GGA-PBEsol predicts that Ag5AuO4 [C2/m] has a longitudinal speed of sound in a polycrystal of 2.761 km/s, a transverse speed of sound in a polycrystal of 1.092 km/s and an elastic Debye temperature of 146.2 K.